Substitutional titanium on the silicon site paired with interstitial nitrogen in 4H-silicon carbide (4H polytype, charge 0, Cs symmetry, atom: the defect's N, with 1 C, 1 Si and 1 Ti as neighbours) was studied in DFT (r2SCAN), where its single-atom spring constant k_max along the stiffest direction with all other atoms clamped equals 67.4 eV/Å², its self-force constant along the middle principal axis with the rest of the lattice frozen equals 22.1 eV/Å² and its self-force constant along the softest principal axis with the rest of the lattice frozen equals 5.94 eV/Å².
Substitutional nitrogen on the oxygen site paired with interstitial hydrogen in alpha-quartz germania (space group P3121) (charge +1, C1 symmetry, atom: the defect's N, with 1 H and 2 Ge as neighbours) was studied in DFT (r2SCAN), where its single-atom spring constant k_max along the stiffest direction with all other atoms clamped equals 45.8 eV/Å², its self-force constant along the middle principal axis with the rest of the lattice frozen equals 27.7 eV/Å² and its self-force constant along the softest principal axis with the rest of the lattice frozen equals 7.11 eV/Å².